Q: What does ωB97M-V//PBE0-D3(BJ) give for gaseous MoF2?
A: The energy of the broken-symmetry triplet relative to the quintet is 63.2 kJ/mol.

Q: What does ωB97M-V//PBE0-D3(BJ) give for gaseous NbI?
A: The energy of the broken-symmetry triplet relative to the quintet is 57.8 kJ/mol.